Simulation summary

r2SCAN with semicore states predicts that a Ga atom (bonded to 4 O at 1.84 to 1.87 Å) in InGaZnO4 (amorphous, low density, 5.53 g/cm³) (defect-free, melt-quenched sample 5) (remark: such values missed their lab check; a learned potential made the glass; the sign means little, as η is near 1) has a quadrupole interaction constant C_Q of the ⁷¹Ga nucleus of 14.2 MHz.

HSE06 on r2SCAN geometries gives a Ga atom (bonded to 6 O at 1.88 to 2.27 Å) in Ga2O3 with an amorphous structure (defect-free, melt-quenched sample 1) (remark: such values missed their lab check; a learned potential made the glass) a quadrupole interaction constant C_Q of the ⁷¹Ga nucleus of 24.6 MHz.